First-principles data

According to HSE06, monoclinic Li₆Gd(BO₃)₃ (P2₁/c) has a computed E_g of 6.45 eV. At the r2SCAN level, rhombohedral Tl₂NpW₃O₁₂ (R3̄m) shows a net spin moment of 0.17 μB per atom. According to r2SCAN, tetragonal Ni₂PtCu₅ (I4/mmm) has a 3d orbital population per Ni atom (occupied states) of 8.9, a normalized first moment of the occupied Ni 3d projected density of states about E_F of -1.39 eV, a 5d orbital population per Pt atom (occupied states) of 9.3, a normalized first moment of the occupied Pt 5d projected density of states about E_F of -3.26 eV, a 3d orbital population per Cu atom (occupied states) of 9.8 and a normalized first moment of the occupied Cu 3d projected density of states about E_F of -2.70 eV. At the r2SCAN level, tetragonal YRh₄ZnAl₂ (P4/mmm) shows a 4d orbital population per Y atom (occupied states) of 2.2, a normalized first moment of the occupied Y 4d projected density of states about E_F of -3.25 eV, a 4d orbital population per Rh atom (occupied states) of 8.5, a normalized first moment of the occupied Rh 4d projected density of states about E_F of -2.56 eV, a 3d orbital population per Zn atom (occupied states) of 10 and a normalized first moment of the occupied Zn 3d projected density of states about E_F of -7.10 eV. At the r2SCAN level, orthorhombic CaPt₅Ge₂ (Immm) shows a computed E_g^SOC of 0.00 eV. At the r2SCAN level, rhombohedral BiScO₃ (R3̄) shows a bulk modulus B of 117 GPa. At the r2SCAN level, the 99Ru Mössbauer spectrum of monoclinic La₈RuAl₂ (C2/m) shows a chemical isomer shift of Ru relative to ruthenium metal of 0.14 mm/s, a quadrupole coupling eQV_zz at the Ru site of 0.82 mm/s, a V_zz(Ru) of 10.6 ×10²¹ V/m² and an EFG asymmetry parameter η at the Ru site of 0.16. According to r²SCAN+rVV10, monoclinic BaAsH (P2₁/m) has a cell volume per atom of 25.9 Å^3/atom.